Calculated properties

DFT-r2SCAN predicts that ZnMoN2 (space group P63/mmc) has a ΔHf of -0.4 eV/atom.

DFT-PBEsol gives Al₂InSb₃ (space group Imm2, #44) a ΔHf of -0.1 eV/atom.

MS2 gives Ag₃AsSe₄ (space group P4̄3m, #215) a ΔHf of 0.0 eV/atom.

rMS-RPBEl gives ordered Cd₀.₇₅Zn₀.₂₅S₀.₅Te₀.₅ (space group R3m, #160) (remark: doubtful: it includes the strain energy of another functional's geometry) a ΔHf of -0.5 eV/atom.

HSE06+D3(BJ) gives ordered ZrTe₁.₇₅Se₀.₂₅ (space group P3m1, #156) (remark: doubtful: it includes the strain energy of another functional's geometry) a ΔHf of -1.1 eV/atom.

PET-OMat-S (machine-learned potential) predicts that Au₂GeTe₃ (space group Imm2, #44) has a ΔHf of -0.1 eV/atom.

DFT-PBEsol predicts that Cd₃Ca₂Se₄Te (space group Cm, #8) has a ΔHf of -1.0 eV/atom.

DFT-HSE06 gives LiAuK₂S₂ (space group C2/m, #12) (remark: doubtful: it includes the strain energy of another functional's geometry) a ΔHf of -1.0 eV/atom.

DFT-HSE06 gives SnCuAg (space group I4mm, #107) a ΔHf of 0.1 eV/atom.

LDA+SOC predicts that RuTa₅ (space group P4/mmm, #123) (remark: doubtful: it includes the strain energy of another functional's geometry) has a ΔHf of -0.2 eV/atom.

DFT-r2SCAN gives Al₂RhIr (space group Cmme, #67) a ΔHf of -0.8 eV/atom.

vdW-DF-cx predicts that ordered GaTe₀.₂₅Se₀.₂₅S₀.₅ (space group R3m, #160) (remark: doubtful: it includes the strain energy of another functional's geometry) has a ΔHf of -0.5 eV/atom.

DFT (LDA) gives PbSrNa₂Br₆ (space group R3, #146) a ΔHf of -1.8 eV/atom.

PET-OMAD-S (machine-learned potential) predicts that ordered MgGeAs₁.₅P₀.₅ (space group C2, #5) has a ΔHf of -0.2 eV/atom.

rSCAN gives Pt₂SnSe₆ (space group R3̄, #148) (remark: doubtful: it includes the strain energy of another functional's geometry) a ΔHf of -0.5 eV/atom.

optB88-vdW gives AlAuNb₄C₂ (space group P6̄m2, #187) (remark: doubtful: it includes the strain energy of another functional's geometry) a ΔHf of -0.5 eV/atom.

LAK predicts that SnLiAs (space group R3̄m, #166) has a ΔHf of -0.3 eV/atom.

DFT (LDA) gives ordered CdS₀.₇₅Te₀.₂₅ (space group Pm, #6) a ΔHf of -0.6 eV/atom.

RPA@r2SCAN predicts that NiMnTiHf (space group P4mm, #99) has a ΔHf of -0.3 eV/atom.

SCAN predicts that CoAuS₂ (space group R3̄m, #166) (remark: doubtful: it includes the strain energy of another functional's geometry) has a ΔHf of -0.5 eV/atom.

DFT-r2SCAN gives Ga₃La₂Sr (space group P4/mmm, #123) a ΔHf of -0.5 eV/atom.

DFT (LDA) predicts that ordered Al₁.₇₅In₀.₂₅O₃ (space group Pm, #6) (remark: doubtful: it includes the strain energy of another functional's geometry) has a ΔHf of -3.0 eV/atom.

MS0 predicts that ordered Hg₀.₂₅Mg₀.₇₅Se₀.₂₅Te₀.₇₅ (space group Amm2, #38) has a ΔHf of -0.9 eV/atom.

DFT-HSE06 predicts that Zr2MoWGe4Si4 (space group C222) has a ΔHf of -0.3 eV/atom.

PET-OMAD-S (machine-learned potential) gives Mo2GaC (space group P-6m2) a ΔHf of -0.2 eV/atom.

DFT-PBEsol gives In₃ZnCa₂ (space group Cm, #8) a ΔHf of -0.4 eV/atom.

RPA@r2SCAN predicts that PdHfGe (space group F4̄3m, #216) has a ΔHf of -0.8 eV/atom.

DFT (LDA) gives Cd2Si2PSbAs2 (space group C2) (remark: doubtful: it includes the strain energy of another functional's geometry) a ΔHf of -0.1 eV/atom.

DFT-PBEsol gives BiSnAu (space group P3m1, #156) a ΔHf of -0.1 eV/atom.

DFT-r2SCAN gives K2PtSe2 (space group Cmc21) a ΔHf of -1.1 eV/atom.

PET-OMat-S (machine-learned potential) predicts that WZnAl2 (space group I-4m2) has a ΔHf of -0.1 eV/atom.

DFT (LDA) gives CoLaSr (space group Cmcm, #63) a ΔHf of 0.0 eV/atom.